In1 Rh1 Sr1 Zn1 (R3m), neutral indium on the rhodium site, calculated in a cell of 32 atoms; r2SCAN+SOC (remark: doubtful: the average over energy may be far from the value at the Fermi level itself, and can even change the other way); density of states within about 0.4 eV of the Fermi energy 0.532 states/eV per atom
ZrMoCN (P3), Nb substituting for Zr (3-fold site), 1 in 9; DFT-HSE06; density of states within about 0.4 eV of the Fermi energy 0.311 states/eV per atom